Calculated properties

Compound, Symmetry, System, Theory, Remark, Result
LaLuO₃, "P3m1, trigonal", +0.75% uniaxial strain parallel to [112̄0], DFT-PBEsol, -, strain energy per atom 0.038 meV/atom; tension-positive uniaxial stress 0.158 GPa
HfNbN2, P4/mmm, +1% uniaxial strain along [100], DFT-PBEsol, doubtful, strain energy per atom 0.814 meV/atom
ZrMo₂N₃, "P6₃22, hexagonal", "under biaxial strain of +2.4% in the (112̄0) plane, other dimensions fixed", DFT (LDA), doubtful, strain energy per atom 28.46 meV/atom
Fe₂Pt₃Pd₃, "P4mm, tetragonal", -2.25% (001) biaxial strain, EAM (force field), -, strain energy per atom 10.33 meV/atom; ⟨σ_∥⟩ (tension positive) -5.420 GPa
InGaAl3As5, R3m, +1.5% biaxial strain in the (0001) plane, PET-MAD-S 1.6 (machine-learned potential), -, strain energy per atom 4.554 meV/atom; ⟨σ_∥⟩ (tension positive) 2.011 GPa
Fe5Ni, Cmmm, "+1.5% biaxial strain in the (001) plane, other dimensions held", PET-OMat-S (machine-learned potential), -, strain energy per atom 5.858 meV/atom; ⟨σ_∥⟩ (tension positive) 5.297 GPa
ScCd₄, "I4/m, tetragonal", -3% uniaxial strain parallel to [001], MACE-MPA-0 (machine-learned potential), -, strain energy per atom 2.218 meV/atom; tension-positive uniaxial stress -0.975 GPa
TaNbO₅, "Pm, monoclinic", -1.5% (001) biaxial strain, DFT-PBEsol, -, strain energy per atom 8.275 meV/atom; ⟨σ_∥⟩ (tension positive) -5.705 GPa
Li₃PS₄, "I4̄2m, tetragonal", +1% uniaxial strain parallel to [110], PET-OMat-S (machine-learned potential), -, strain energy per atom 0.168 meV/atom; tension-positive uniaxial stress 0.232 GPa
Sn₃SiGe₄, "P4̄3m, cubic", "under biaxial strain of +1.6% in the (001) plane, other dimensions fixed", PET-MAD-S 1.6 (machine-learned potential), -, strain energy per atom 5.086 meV/atom; ⟨σ_∥⟩ (tension positive) 1.841 GPa
AuCuSn₂, "R3̄, rhombohedral", -1% (0001) biaxial strain, PET-MAD-S 1.6 (machine-learned potential), -, strain energy per atom 1.884 meV/atom; ⟨σ_∥⟩ (tension positive) -1.441 GPa
HfTeF₂, "P4/mmm, tetragonal", "under biaxial strain of +2% in the (001) plane, other dimensions fixed", TPSS, -, strain energy per atom 10.55 meV/atom; ⟨σ_∥⟩ (tension positive) 4.003 GPa
CaPbZrTiO₆, "Pm, monoclinic", +3% (010) biaxial strain, MACE-MPA-0+D3(BJ) (machine-learned potential), -, strain energy per atom 8.933 meV/atom; ⟨σ_∥⟩ (tension positive) 3.220 GPa
MnFe₂Co, "Pmmm, orthorhombic", -2.25% axial strain along [100] at fixed cross-section, MEAM (force field), -, strain energy per atom 4.426 meV/atom; tension-positive uniaxial stress -5.585 GPa
beta-InI₃, -, +3% (001) biaxial strain, PET-MAD-S 1.6+D3(BJ) (machine-learned potential), -, strain energy per atom 2.854 meV/atom; ⟨σ_∥⟩ (tension positive) 0.322 GPa
InGa3Se2S2, P3m1, +3% uniaxial strain along [1-100], DFT (LDA), -, strain energy per atom 5.445 meV/atom; tension-positive uniaxial stress 2.494 GPa
Mg2SnGeO6, R3, +0.75% shear strain between [0001] and [11-20], DFT-PBE, -, strain energy per atom 0.123 meV/atom; τ 0.503 GPa
Ti₂SeS, "Pmm2, orthorhombic", +2.4% (010) biaxial strain, DFT (LDA), -, strain energy per atom 15.96 meV/atom; ⟨σ_∥⟩ (tension positive) 7.200 GPa
ZnGaAlO₄, "Imma, orthorhombic", +3% (100) biaxial strain, DFT-PBEsol, -, strain energy per atom 20.36 meV/atom; ⟨σ_∥⟩ (tension positive) 10.87 GPa
Sc₂InN₃, "P3̄m1, trigonal", +2% uniaxial strain parallel to [0001], CHGNet 0.3.0+D3(BJ) (machine-learned potential), -, strain energy per atom 2.110 meV/atom; tension-positive uniaxial stress 2.931 GPa
CuAlGeSe4, I-4, "+2% biaxial strain in the (100) plane, other dimensions held", PET-MAD-S 1.6 (machine-learned potential), -, strain energy per atom 5.508 meV/atom; ⟨σ_∥⟩ (tension positive) 1.806 GPa
FeSn₂, "Fmmm, orthorhombic", -2% uniaxial strain parallel to [001], SevenNet-0 (machine-learned potential), -, strain energy per atom 1.836 meV/atom; tension-positive uniaxial stress -1.584 GPa
ZnGeN₂, "P3m1, trigonal", +2.25% (0001) biaxial strain, DFT (LDA), -, strain energy per atom 12.86 meV/atom; ⟨σ_∥⟩ (tension positive) 8.060 GPa
Ti4Co7Ge3Si3, R3m, -3% biaxial strain in the (0001) plane, DFT-PBEsol, -, strain energy per atom 32.13 meV/atom; ⟨σ_∥⟩ (tension positive) -14.58 GPa